Calculated properties

| Crystal | System | Method | Remark | Result |
|---|---|---|---|---|
| In-Zn-O in the amorphous phase (In:Zn at. ratio 5:1) | O atom (bonded to 4 In; 2.82 Å from the defect) at interstitial H (charge -1; as a hydroxyl; nearest metals Zn at 2.6 Å, In at 2.6 Å, In at 2.7 Å, In at 2.8 Å and In at 2.8 Å) | HSE06 on r2SCAN geometries | such values missed their lab check; a learned potential made the glass; it may ionize in a larger cell; metals trap two of the electrons, and in HSE06 such forms are almost never as stable as charge +1; includes a lasting rearrangement of the glass | quadrupole coupling C_Q of ¹⁷O 3.89 MHz |
| a-In–Ga–Zn–O with cation ratio In:Ga:Zn = 5:1:6 | O atom (bonded to 3 In and 1 Zn; 2.81 Å from the defect) at interstitial H (charge +1; as a hydroxyl; nearest metals Zn at 2.2 Å, In at 2.5 Å, Zn at 2.5 Å, In at 2.5 Å and In at 2.6 Å) | DFT-r2SCAN | such values missed their lab check; a learned potential made the glass | quadrupole coupling C_Q of ¹⁷O 1.58 MHz; field-gradient asymmetry η 0.67 |
| a-In–Ga–Zn–O with cation ratio In:Ga:Zn = 5:1:3 | O atom (bonded to 2 In and 2 Zn; 3.24 Å from the defect) at an O vacancy holding one H (charge +1; as H on metal; the missing O was bonded to 1 In, 1 Ga and 1 Zn; nearest metals Ga at 1.7 Å, Zn at 1.8 Å, In at 2.3 Å, Zn at 3.4 Å and In at 3.5 Å) | HSE06 on r2SCAN geometries | such values missed their lab check; a learned potential made the glass | quadrupole coupling C_Q of ¹⁷O 4.13 MHz |
| Ga-Zn-O in the amorphous phase (Ga:Zn at. ratio 1:2) | O atom (bonded to 1 Ga and 3 Zn; 2.92 Å from the defect) at an O vacancy holding one H (charge -1; as H on metal; the missing O was bonded to 2 Ga and 1 Zn; nearest metals Zn at 1.8 Å, Ga at 1.9 Å, Ga at 2.1 Å, Zn at 2.7 Å and Ga at 3.4 Å) | HSE06 on r2SCAN geometries | such values missed their lab check; a learned potential made the glass; metals trap two of the electrons, and in HSE06 such forms are almost never as stable as charge +1 | quadrupole coupling C_Q of ¹⁷O -1.59 MHz |